DFT results

4H-SiC, Si self-interstitial, 4H polytype, charge +1, spin 1/2, about C1 symmetry, nucleus: C with 5 Si at 1.84 to 2.05 Å, 2.02 Å from the atom with the most spin / PBEsol on HSE06 geometries (remark: this charge is never the stable one; probably depends on the cell's size; sensitive to the k-mesh) / isotropic ¹³C hyperfine coupling a: 59.3 MHz / axial ¹³C hyperfine coupling b (A∥ = a + 2b): -0.49 MHz / net spin on the atom (in its Voronoi cell): 0.016 electrons
cubic diamond (C), complex of B at a substitutional site and Mg at a substitutional site, charge +1, spin 1, about C3v symmetry, nucleus: C with 4 C at 1.50 to 1.56 Å, 1.5 Å from the atom with the most spin, mean of 6 alike / DD-PBE0 on HSE06 geometries / isotropic ¹³C hyperfine coupling a: -5.30 MHz / axial ¹³C hyperfine coupling b (A∥ = a + 2b): 1.49 MHz / net spin on the atom (in its Voronoi cell): 0.013 electrons